formula & space group & system & method & remark & result & experimental value \\
\hline
orthorhombic B$_{12}$Co$_2$Cr$_2$LiV$_2$ & Immm & - & r2SCAN & - & shear modulus μ 216 GPa; Young's modulus E 503 GPa & - \\
Pd2TiO6 & Cmmm & (010) surface & r2SCAN & - & work function 6.83 eV & - \\
NaOsWO6 & R3 & - & HSE06 & - & average volume per atom 12.1 Å3/atom & - \\
rhombohedral Cl$_6$HgRe & R$\bar{3}$ & (10$\bar{1}$1)-oriented surface & r²SCAN+rVV10 & - & surface energy σ 0.40 J/m^2 & - \\
monoclinic F$_7$LaV & P2$_1$/c & - & r²SCAN+U+rVV10 & - & calculated density 4.58 g/cm3; energy relative to competing phases 7 meV/atom & - \\
orthorhombic CFe$_2$GeLa & Cmcm & double counting: fixed, bands: r2scan, kelvin: 600 & r²SCAN+DMFT at 600 K with a fixed double counting, paramagnetic & - & computed paramagnetic-phase band gap from dynamical mean-field theory 0.0 eV; largest screened local moment along one axis from paramagnetic DMFT 0.77 Bohr magnetons; highest DMFT-calculated instantaneous local moment along the quantization axis 1.94 Bohr magnetons & - \\
orthorhombic Bi$_2$O$_6$Te & Cmce & - & r2SCAN & - & calculated density 8.81 g/cm3; energy relative to competing phases 8 meV/atom; cohesive energy 3.91 eV per atom & - \\
rhombohedral Ga$_2$O$_3$Sn & R$\bar{3}$ & - & r²SCAN+rVV10 & - & magnetic moment 0.00 μB per atom & - \\
chalcopyrite MgP$_2$Si & - & start: r²SCAN & GW (G₀W₀@r²SCAN) & - & computed energy band gap 2.34 eV & band gap = 2.03 eV (chalcopyrite) \\
Ca2IrO4 & Pbam & - & r2SCAN & - & magnetic moment 0.00 μB per atom & - \\
tetragonal Ba$_2$O$_6$Sc$_2$Sr & I4/mmm & - & G₀W₀@r²SCAN, before the exciton & - & computed G₀W₀ quasiparticle gap (excitonic effects neglected) 4.56 eV & - \\
rhombohedral BaFe$_2$O$_4$ & R$\bar{3}$m & - & r2SCAN & - & magnetic moment 0.00 μB per atom & - \\
luzonite Ga$_{0.75}$Al$_{0.25}$As & P$\bar{4}$3m & (331)-oriented surface & r2SCAN & may be polar & surface energy σ 0.96 J/m^2 & - \\
monoclinic Ag$_6$Cu$_2$F$_{32}$K$_5$Tb & P2 & - & GW (G₀W₀@r²SCAN) & 4f levels left out & computed energy band gap 5.63 eV & - \\
LaSc3InN5 & P1 & - & r2SCAN & - & calculated density 5.65 g/cm3; energy relative to competing phases 96 meV/atom; cohesive energy 5.77 eV per atom & - \\
trigonal Ba$_3$CrFe$_3$O$_{18}$W$_3$ & P3 & - & r²SCAN+U & - & calculated density 6.49 g/cm3; energy relative to competing phases 169 meV/atom & - \\
CaPd3Ti4O12 & Im-3 & - & r2SCAN & - & shear modulus μ 107 GPa; Young's modulus E 279 GPa & - \\
orthorhombic NbO$_5$V & Pnma & gap: HSE06, wavelength: 589, thickness: 500 & r²SCAN with independent particles and HSE06's gap & - & spread of the absorption onset energy E$_{onset}$ between polarisations 0.29 eV; optical absorption coefficient α at 589 nm 0.00 per μm; theoretical maximum solar cell efficiency for a film 500 nm thick 1.0 %; independent-particle electronic dielectric constant 4.50; ν$_d$ 13.9 & - \\
SnCdLiNaS₄ & No. 7 & - & r²SCAN+rVV10 & - & calculated density 3.31 g/cm3; energy relative to competing phases 26 meV/atom; cohesive energy 3.44 eV per atom & - \\
orthorhombic BCFeY & Pmc2$_1$ & - & r2SCAN & - & shear modulus μ 94 GPa; Young's modulus E 228 GPa & - \\
B2 TiZn & - & - & r2SCAN & - & formation energy per atom -0.23 eV per atom & - \\
triclinic AgCoCsF$_6$ & P$\bar{1}$ & - & r²SCAN+U & - & compression modulus 28 GPa & - \\
K6MgSi8 & P212121 & - & r2SCAN & - & computed energy band gap 2.10 eV & - \\
triclinic Sb$_3$Sr$_3$V & P$\bar{1}$ & - & r2SCAN & the magnetic order is undecided & highest magnetic moment on any atom 1.41 Bohr magnetons; magnetic polarization J 0.00 T; absolute value of the spin polarization at E$_F$ 0.00 % & - \\